La2PtAgZn4 (Amm2) / optB88-vdW / formation energy: -0.53 eV/atom
monoclinic RbKBi2F8 (C2/m) / AM05 (remark: doubtful: it includes the strain energy of another functional's geometry) / formation energy: -2.55 eV/atom
CdZnGeSe4 (I-4) / optB88-vdW (remark: doubtful: it includes the strain energy of another functional's geometry) / formation energy: -0.45 eV/atom
MgPdTe (F-43m) / MS1 / formation energy: -0.76 eV/atom
AgRhGeS4 (Imma) / PET-OMAD-S (machine-learned potential) / formation energy: -0.45 eV/atom
monoclinic Nb2V2CN3 (Pm) / DFT-r2SCAN / formation energy: -1.01 eV/atom
trigonal Ba3Sc2ZrO9 (P-3m1) / rMS-RPBEl (remark: doubtful: it includes the strain energy of another functional's geometry) / formation energy: -2.84 eV/atom
cubic NbNiCo4 (F-43m) / DFT-r2SCAN / formation energy: -0.03 eV/atom
orthorhombic InAlS2 (I212121) / DFT (LDA) (remark: doubtful: it includes the strain energy of another functional's geometry) / formation energy: -0.74 eV/atom
In4P3Sb (R3m) / AM05 (remark: doubtful: it includes the strain energy of another functional's geometry) / formation energy: -0.14 eV/atom
cubic TiNiPtAl (F-43m) / DFT (LDA) (remark: doubtful: it includes the strain energy of another functional's geometry) / formation energy: -0.81 eV/atom
rhombohedral CsAg2YCl6 (R-3) / DFT-PBEsol / formation energy: -1.55 eV/atom
Pb5Ge4Si3 (P3m1) / DFT-HSE06 (remark: doubtful: it includes the strain energy of another functional's geometry) / formation energy: 0.34 eV/atom
rhombohedral Sr2AuO2I (R-3m) / vdW-DF2 / formation energy: -2.28 eV/atom
rhombohedral Al3B2P3As2 (R3m) / DFT-PBEsol / formation energy: -0.19 eV/atom
orthorhombic Ni5Pb (Cmmm) / DFT-HSE06 (remark: doubtful: it relaxed to a cell whose proportions differ from the given one's by over 8%) / formation energy: 0.04 eV/atom
orthorhombic Zr3PbO8 (C222) / SevenNet-l3i5 (machine-learned potential) / formation energy: -2.68 eV/atom
W2Mo2S7Se (P3m1) / DFT (LDA) (remark: doubtful: it includes the strain energy of another functional's geometry) / formation energy: -1.02 eV/atom
KHBr2 (I4/mcm) / DFT (LDA) / formation energy: -1.31 eV/atom
tetragonal Ti2FeIr2NiAl2 (P-4m2) / DFT-HSE06 / formation energy: -0.85 eV/atom
tetragonal Hf3ZrSn2 (P-4m2) / DFT-r2SCAN / formation energy: -0.36 eV/atom
defect chalcopyrite ZnAl2Te4 / PET-MAD-S 1.6 (machine-learned potential) / formation energy: -0.60 eV/atom
Ga2ScAsS3 (Cm) / DFT (LDA) / formation energy: -0.91 eV/atom
Mg2SeTe (R3m) / DFT-PBEsol / formation energy: -0.99 eV/atom
tetragonal Ba2CaAl (P4/mmm) / DFT-r2SCAN / formation energy: -0.06 eV/atom
tetragonal VPO5 (P4/nmm) / DFT-r2SCAN (remark: doubtful: it includes the strain energy of another functional's geometry) / formation energy: -2.41 eV/atom; vs lab value: VPO5 (phase not stated): formation enthalpy = -1658.5 kJ/mol (298 K)
Mg4Cd2TeSe5 (P1) / revTPSS (remark: doubtful: it includes the strain energy of another functional's geometry) / formation energy: -0.99 eV/atom
trigonal GaAlNP (P3m1) / DFT-r2SCAN / formation energy: -0.62 eV/atom
rhombohedral NaInSeTe (R3m) / DFT-HSE06 (remark: doubtful: it includes the strain energy of another functional's geometry) / formation energy: -0.76 eV/atom
monoclinic Sb6S2Se2Te5 (C2/m) / DFT-r2SCAN (remark: doubtful: it includes the strain energy of another functional's geometry) / formation energy: -0.17 eV/atom
monoclinic TaSnSi2CGe3 (Cm) / r2SCAN+rVV10 (remark: doubtful: it includes the strain energy of another functional's geometry) / formation energy: 0.38 eV/atom
trigonal RbCdYBr6 (P312) / DFT (LDA) (remark: doubtful: it includes the strain energy of another functional's geometry) / formation energy: -1.77 eV/atom